amorphous mixed oxide of indium, gallium and zinc in the atomic proportions 1:4:1, In atom (bonded to 6 O at 2.11 to 2.48 Å), defect-free, melt-quenched sample 7 by r²SCAN with semicore states (remark: such values missed their lab check, which had only other elements; a learned potential made the glass) → nuclear quadrupole interaction constant C_Q(¹¹⁵In) 218 MHz
uncoated beta-Ga2O3(010), ordered monolayer of the phosphonic acid C18H39O3P (R-PO(OH)2 → RPO3H* + H*, R = octadecyl, H* on a surface anion), packing density 2.91 molecules/nm², 2 per supercell by rev-vdW-DF2 (remark: protons moved, so the layer isn't quite the equation's product; includes a rearrangement of the surface) → count of tail torsion angles in the gauche state 0 per cell, average number of bonds formed with the substrate 2.5 per molecule, mean bond length between adsorbate O and surface Ga 2.00 Å
4H-silicon carbide, vacancy–Ga complex (VC–GaSi), global-minimum configuration found for each charge state by DD-r²SCAN (remark: not checked against measurements) → transition level ε(0/-1) measured from the VBM 2.72 eV, ∂(ε(0/-1) − E_VBM)/∂P -2 meV/GPa, pressure coefficient of the energy separation from the (0/-1) level up to the CBM 6 meV/GPa
gallium antimonide in F-43m, stretched along [100] with all other stress components relaxed to a constant 4 GPa hydrostatic pressure, stress and strain in excess of their hydrostatic values by r2SCAN → volume change at 15% tensile strain 6.1 %, volume change at 17.5% tensile strain 7.2 %, volume change at 20% tensile strain 8.4 %, volume change at 22.5% tensile strain 9.2 %, volume change at 25% tensile strain 10.0 %, volume change at 26.5% tensile strain 10.2 %
zirconium silicate in I41/amd, N–N complex (NO–NO), charge -1, spin 1/2, about C1 symmetry, nucleus: Zr with 2 N at 2.04 to 2.26 Å and 6 O at 2.17 to 2.38 Å, 2.26 Å from the atom with the most spin by PBEsol on HSE06 geometries (remark: this charge is never the stable one; the isotropic part is numerically unsure by about 3 MHz; the isotropic part lacks core polarization) → ⁹¹Zr Fermi contact term A_iso 8.05 MHz
OH-terminated α-cristobalite SiO2(101) with 4.9 single Si-OH groups per nm², band of the antisymmetric Si-O stretch of O bonded to two Si (one mode per cell) at the reacting site after the step Si-O-H* + HfCl4 → Si-O-HfCl3* + HCl (earlier: SiCl4 binds at O-H and loses Cl as HCl, then H2O replaces the grafted group's Cl with OH, releasing HCl (three times)), cell area 1.6 nm² by r²SCAN+rVV10 (remark: such values missed their lab check in r2SCAN+rVV10; the product may have lower forms) → harm. freq. 1194 cm⁻¹, ν̃_harm with H replaced by ²H 1192 cm⁻¹
the aqueous cleavage of the Si-O bond of SiF3-OPO(OH)2 (a cluster model of phosphosilicate glass) by H3PO4, 3 further explicit waters, etchant at 1 mol/L, associative path by PBE0-D3(BJ)/SMD//B3LYP-D4 (remark: this method missed its lab check) → ΔGRC relative to isolated reactants (T = 25 °C) -13.2 kJ/mol, G(TS1) − G(separated reactants) for Si–O formation at 25 °C -3.7 kJ/mol, Gibbs free energy change for forming the intermediate adduct from the separated reactants at 25 °C -32.5 kJ/mol, relative Gibbs energy of TS2 at 25 °C (Si-O cleavage and 2 H transfers, separated reactants set to zero) -1.5 kJ/mol, G_rel of the product complex (25 °C, reference: infinitely separated reactants) -27.9 kJ/mol
silicon (100)-(2×1) surface with one NH2 group and one hydrogen atom per dimer and the groups lined up on one side of the row, band of the Si-N stretch of NH bonded to Hf and Si (one mode per cell) at the reacting site after the step N-H* + HfCl4 → N-HfCl3* + HCl, cell area 1.2 nm² by r²SCAN+rVV10 (remark: not checked against measurements; the product may have lower forms) → integrated IR absorption intensity per cell, polarised along the surface normal 69 km/mol
PtAl2 in Fm-3m, Ni migration by the vacancy mechanism, on Al's site, paired with a vacancy of Al, rich limits set by the pure elements or spontaneous vacancies, ignoring other compounds by RPBE on r²SCAN geometries (remark: the same calculation in r2SCAN missed its lab check; diffusion in real samples may be far faster) → activation energy of diffusion with equilibrium vacancies, Pt-rich 1.57 eV, activation energy of diffusion with equilibrium vacancies, Al-rich 2.89 eV
reaction N2H4* → 2 NH2* on Ru(0001) precovered with 1.9 (MeCp) per nm², surface cell area 1.59 nm² by optB88-vdW//rev-vdW-DF2 (remark: the same calculation in rev-vdW-DF2 missed its lab check on clean surfaces' barriers) → activation barrier relative to the adsorbed reactant 0.30 eV, reverse Ea relative to isolated adsorbed products 2.17 eV
tantalum diboride in P6/mmm, vacancy-mediated In diffusion, occupying the Ta lattice site, associated with a missing Ta atom by r2SCAN (remark: this method missed its lab check; the ideal crystal is unstable in this method) → Q at fixed vacancy concentration 5.56 eV
bare Cu(111), surface Cu atom (bonded to 9 Cu, and to Cl of the adsorbate; level with the adsorbate-free surface's top heavy atom; one of 3 alike) beside reacted WO2Cl2 (split into ClO2W (on Cu) and Cl (on Cu)), coverage 1.14 per nm² by r²SCAN ΔSCF on r²SCAN+rVV10 geometries (remark: its lab check passed, but had no case like this; other products may be lower) → binding energy of the Cu 2p3/2 photoemission line (zero at the Fermi level, calibrated using one measured line) 932.60 eV, Cu 2p3/2 BE shift from the substrate signal -0.20 eV, initial-state contribution to the Cu 2p3/2 core-level shift relative to the substrate peak -0.32 eV, final-state contribution to the Cu 2p3/2 core-level shift relative to the substrate peak 0.12 eV
α-alumina, Zr–Y complex (ZrAl–YAl), global-minimum configuration found for each charge state by HSE06 (remark: not checked against measurements) → formation energy change ΔE_form at the VBM for defect charge +1 and a -1.5% hydrostatic change in cell volume 569 meV, formation energy change ΔE_form at the VBM for defect charge +1 and a +1.5% hydrostatic change in cell volume -553 meV, formation enthalpy change of the defect in charge state +1 with -2% equibiaxial strain in the (001) plane, Fermi energy at the valence-band edge 1577 meV, formation enthalpy change of the defect in charge state +1 with +2% equibiaxial strain in the (001) plane, Fermi energy at the valence-band edge -1259 meV, change in defect formation energy at -1% strain under uniaxial stress along [100] for charge state +1, most favorable orientation, Fermi level at the VBM 268 meV, change in defect formation energy at +1% strain under uniaxial stress along [100] for charge state +1, most favorable orientation, Fermi level at the VBM -228 meV
pristine (110) face of NiAl, ordered monolayer of the phosphonic acid C11H23O3P (R-PO(OH)2 → RPO3H* + ½ H2, R = undec-10-enyl), packing density 3.46 molecules/nm², 2 per supercell by r²SCAN+rVV10 on rev-vdW-DF2 geometries (remark: not checked against measurements) → SAM formation energy per molecule vs the unfunctionalized surface and gas-phase precursor (negative if exothermic) -3.06 eV, substrate workfunction (WF) before SAM deposition 4.87 eV
β-Si3N4(0001) surface with 6.0 NH2/nm² and 6.0 NH/nm², reaction Si-N-H* + AlCl3 → Si-N-AlCl2* + HCl (next cycle's ligand exchange; following N-H* + SiCl4 → N-SiCl3* + HCl and then N-SiCl3* + NH3 → N-SiCl2(NH2)* + HCl and then N-SiCl2(NH2)* + NH3 → N-SiCl(NH2)2* + HCl and then N-SiCl(NH2)2* + NH3 → N-Si(NH2)3* + HCl; the grafted Si is bonded to one NH of the surface), 1.50 nm² supercell by HSE06-D3(BJ)//r²SCAN+rVV10 (remark: not checked against measurements) → pre-reaction adsorption energy (negative = energetically favorable) -2.56 eV, E(separated products) − E(separated reactants) -1.45 eV, net energy change for adsorption plus surface reaction, starting from separated reactants and excluding product desorption -1.82 eV, energy of desorption of the volatile reaction product 0.37 eV
ditungsten carbide in P-31m, La impurity, Δμi ≤ 0 and vacancy E_f ≥ 0 as the only bounds on the rich limits, no limits from other compounds by PBEsol on r²SCAN geometries (remark: the same calculation in r2SCAN missed its lab check) → equilibrium activation energy for diffusion by the W vacancy mechanism, relative to its most stable site (W-rich limit) 3.99 eV, activation energy for W-vacancy-mediated diffusion at equilibrium under C-rich conditions, referenced to the most stable site 3.88 eV